CuMgO2 (space group I41/amd) by r2SCAN → rms displacement at 298 K (Cu, c) 0.087 Å, rms displacement at 298 K (Cu, perpendicular to c) 0.059 Å, rms displacement at 298 K (Mg, c) 0.077 Å, rms displacement at 298 K (Mg, perpendicular to c) 0.065 Å, rms displacement at 298 K (O, c) 0.084 Å, rms displacement at 298 K (O, perpendicular to c) 0.065 Å